{"formula": "strontium copper oxide (SrCu2O3)", "sg": "Pmmn, No. 59", "case": "uniaxial [001] strain of -1%", "xc": "BLYP", "cell volume per atom [Å³ per atom]": 14.3}
{"formula": "TaPtSe2Te2", "sg": "P-3m1, No. 164", "xc": "r2SCAN+rVV10", "cell volume per atom [Å³ per atom]": 24.5}
{"formula": "L21 ZrCo2Ga", "xc": "rMS-RPBEl", "cell volume per atom [Å³ per atom]": 13.7}
{"formula": "yttrium lutetium nitride (YLuN2)", "sg": "P-3m1, No. 164", "case": "external pressure of 12 GPa", "xc": "DFT (PBEsol)", "cell volume per atom [Å³ per atom]": 12.8}
{"formula": "gold manganese sulfide (Au4MnS4)", "sg": "I-42m, No. 121", "xc": "MACE-MPA-0 (machine-learned potential)", "cell volume per atom [Å³ per atom]": 21.8}
{"formula": "CFN", "sg": "I4mm, No. 107", "case": "external pressure of 2 GPa", "xc": "rev-vdW-DF2", "cell volume per atom [Å³ per atom]": 13.9}
{"formula": "In6AlAs6P", "sg": "R3m, No. 160", "case": "biaxial ε_∥ = -3%, (0001) plane", "xc": "PET-MAD-S 1.6 (machine-learned potential)", "cell volume per atom [Å³ per atom]": 26.0}
{"formula": "U2NiCdSn2 intermetallic", "sg": "P-6m2, No. 187", "xc": "r2SCAN meta-GGA", "remark": "doubtful", "cell volume per atom [Å³ per atom]": 21.6}